Computed values

Formula; System; Theory; Remark; Result
bare Ru(0001); "reaction Ru(EtCp)2 → C14H17Ru* + H* (by C-H scission; Ru(EtCp)2 = bis(ethylcyclopentadienyl)ruthenium) at a full inhibitor layer of C6H6 (bound by C6H6 → C6H6*; 2.5 per nm²), less one molecule per cell,, 1.57 nm² cell"; optB88-vdW//r²SCAN+rVV10; "not checked against measurements; the inhibitors move aside, over an unknown barrier"; "transition-state level, with the zero of energy at the separated reactants 0.07 eV; ΔE‡ (from the adsorbed state) 1.08 eV; inhibitor-induced shift in transition-state energy (inhibited minus uninhibited surface, each at its best site) 1.74 eV; ΔE_rxn (separated reactants → adsorbed products) -1.27 eV"
amorphous SiO2 with 4.1×10¹⁴ OH/cm²; "reaction [C4H9O3P]H* + Ru(EtCp)(dmpd) → [C4H9O3P]Ru(EtCp)* + Hdmpd (Ru(EtCp)(dmpd) = (2,4-dimethylpentadienyl)(ethylcyclopentadienyl)ruthenium) at a full inhibitor layer of butylphosphonic acid (bound by BuPO3H2 + OH* → PC4H10O3* + H2O; 3.4 per nm²), less one molecule per cell,, A = 1.45 nm² per cell"; r²SCAN+rVV10; "not checked against measurements; from a constrained structure, not a true saddle; one patch of a glass that a learned potential made; the slab has a lower form"; "transition-state level, with the zero of energy at the separated reactants 0.04 eV; ΔE‡ (from the adsorbed state) 0.95 eV"
amorphous Si3N4 film surface with NH2 and NH site densities of 4.3 and 4.3 nm⁻², respectively; "reaction N-H* + MoO2Cl2 → N-MoO2Cl* + HCl at a full inhibitor layer of benzotriazole (bound by benzotriazole + NH2* → C6H4N3* + NH3; 3.4 per nm²), A = 1.16 nm² per cell"; ωB97M-V//r²SCAN+rVV10; "not checked against measurements; a higher saddle may lie on the way; an unconfirmed saddle; its edge-sharing tetrahedra may be unusually reactive; one patch of a glass that a learned potential made; the slab has a lower form"; "transition-state level, with the zero of energy at the separated reactants 1.08 eV; ΔE‡ (from the adsorbed state) 1.96 eV"
W (110), bare; "reaction Mo(NMe2)4 → Mo(NMe2)3* + NMe2* (Mo(NMe2)4 = tetrakis(dimethylamido)molybdenum) at a full inhibitor layer of acetylacetone (enol) (bound by Hacac → C5H7O2* + ½ H2; 2.7 per nm²), less one molecule per cell,, A = 1.48 nm² per cell"; optB88-vdW//r²SCAN+rVV10; "not checked against measurements; from a constrained structure, not a true saddle; the top may be a constrained point on the way into the layer"; "transition-state level, with the zero of energy at the separated reactants 0.59 eV; inhibitor-induced shift in transition-state energy (inhibited minus uninhibited surface, each at its best site) 4.75 eV"